Calculated properties

La3BiO4Cl4 (Amm2, orthorhombic); r2SCAN; average Bader volume of La 18.8 Å³; average Bader volume of Bi 19.5 Å³; average Bader volume of O 12.7 Å³; average Bader volume of Cl 26.8 Å³
Hf2PtP2 (P63/mmc); r2SCAN; average Bader volume of Hf 13.7 Å³; average Bader volume of Pt 19.6 Å³; average Bader volume of P 19.6 Å³